Computed values

We ran DFT-r2SCAN on Ti10FeSb5 (space group I422) and found that its mean Bader basin volume (Ti) is 12.7 Å³, its mean Bader basin volume (Fe) is 19.0 Å³ and its mean Bader basin volume (Sb) is 28.1 Å³.
We ran DFT-r2SCAN on SrCaLa2Ru (space group P4/mmm) and found that its mean Bader basin volume (Sr) is 37.4 Å³, its mean Bader basin volume (Ca) is 20.0 Å³, its mean Bader basin volume (La) is 40.1 Å³ and its mean Bader basin volume (Ru) is 45.4 Å³.
When Pd8In2Ge (space group Immm) is calculated with DFT-r2SCAN, the mean Bader basin volume (Pd) is 17.0 Å³, the mean Bader basin volume (In) is 14.8 Å³ and the mean Bader basin volume (Ge) is 12.6 Å³.
When C32H36N2O4S2 (space group P-1) is calculated with r2SCAN+rVV10, the mean Bader basin volume (C) is 9.3 Å³, the mean Bader basin volume (H) is 6.8 Å³, the mean Bader basin volume (O) is 16.1 Å³, the mean Bader basin volume (N) is 15.3 Å³ and the mean Bader basin volume (S) is 25.2 Å³.
We ran DFT-r2SCAN on CaAgSi (space group P-6m2) and found that its mean Bader basin volume (Ca) is 13.6 Å³, its mean Bader basin volume (Ag) is 24.8 Å³ and its mean Bader basin volume (Si) is 24.8 Å³.
When Ag3TaS4 (space group Pmn21) is calculated with DFT-r2SCAN, the mean Bader basin volume (Ag) is 21.9 Å³, the mean Bader basin volume (Ta) is 14.9 Å³ and the mean Bader basin volume (S) is 26.8 Å³.
We ran r2SCAN+rVV10 on LaIn3Bi2 (space group C2/c) and found that its mean Bader basin volume (La) is 24.9 Å³, its mean Bader basin volume (In) is 26.9 Å³ and its mean Bader basin volume (Bi) is 34.0 Å³.
We ran DFT-r2SCAN on Ba4Pd3Cu (space group Pmm2) and found that its mean Bader basin volume (Ba) is 30.5 Å³, its mean Bader basin volume (Pd) is 32.9 Å³ and its mean Bader basin volume (Cu) is 28.3 Å³.